DFT results

| crystal | case | theory | remark | result |
|---|---|---|---|---|
| low-density amorphous InGaZnO₄ (5.53 g/cm³) | O atom (bonded to 2 In and 1 Ga; 2.03 Å from the defect) at interstitial H (charge -1; as a hydroxyl; nearest metals In at 2.6 Å, Ga at 2.6 Å, Ga at 3.1 Å, In at 3.3 Å and Ga at 3.4 Å) | r²SCAN | such values missed their lab check; a learned potential made the glass; metals trap two of the electrons, and in HSE06 such forms are almost never as stable as charge +1 | quadrupole coupling C_Q of ¹⁷O -3.23 MHz; field-gradient asymmetry η 0.88 |
| amorphous In-Ga-Zn oxide (In:Ga:Zn = 1:3:6) | O atom (bonded to 1 In, 1 Ga and 2 Zn; 3.20 Å from the defect) at an O vacancy (charge 0; the missing O was bonded to 1 In and 2 Zn; nearest metals Zn at 1.6 Å, Zn at 1.7 Å, In at 1.9 Å, Zn at 3.0 Å and Zn at 3.0 Å) | LAK on r2SCAN geometries | such values missed their lab check; a learned potential made the glass | quadrupole coupling C_Q of ¹⁷O -2.11 MHz |
| amorphous oxide of In and Ga in the atomic ratio 2:1 | O atom (bonded to 4 In; to 3 In without the defect; 3.86 Å from the defect) at an O vacancy (charge 0; the missing O was bonded to 1 In and 2 Ga; nearest metals Ga at 2.0 Å, In at 2.1 Å, Ga at 2.3 Å, In at 2.4 Å and In at 3.2 Å) | LAK on r2SCAN geometries | such values missed their lab check; a learned potential made the glass; the sign means little, as η is near 1 | quadrupole coupling C_Q of ¹⁷O 1.43 MHz |